DFT results

compound, symmetry, system, theory, remark, result
Al7BN8, No. 8, "Al-site vanadium, ordered alloy, Wyckoff position 4b coordinated by 4 N atoms at 1.90 Å on average, using elemental reservoirs", rev-vdW-DF2 with HSE06 band edges, not checked against measurements, defect formation energy E^f for a mid-gap Fermi level 2.07 eV; favoured charge state with the Fermi energy at the middle of the band gap 1 e
hydroxylated α-Al2O3(0001) surface (15.3 bridging OH/nm²), -, "etch step *Al + *OH + HF(g) → *Al-F + H2O(g) (HF turning OH into H2O), 1.37 nm^2 surface supercell", transition-state theory on RPBE//r²SCAN+rVV10, not checked against measurements; a lower path may exist, "log10 of the rate of passing over the activation barrier in s⁻¹ per available site, gas reactant at 1 Torr, 250 °C -6.4; log10 of the rate of passing over the activation barrier in s⁻¹ per available site, gas reactant at 1 Torr, 600 °C -2.6; log10 k (k in s⁻¹) at 25 °C, starting from the adsorbed state -12.1; log10 k (k in s⁻¹) at 250 °C, starting from the adsorbed state -1.2; log10 k (k in s⁻¹) at 600 °C, starting from the adsorbed state 4.6"